Computed values

| Formula | Symmetry | System | Functional | Total mass-weighted distortion ΔQ (+1/0) [amu^½ Å] | ΔR_max between charge states +1 and 0 [angstrom] |
|---|---|---|---|---|---|
| diamond cubic Si | Fd-3m | boron-sulfur pair (BSi–SSi), spin magnetic moments of 0 and 1 μB in charge states +1 and 0, respectively | DD-r²SCAN | 0.66 | 0.05 |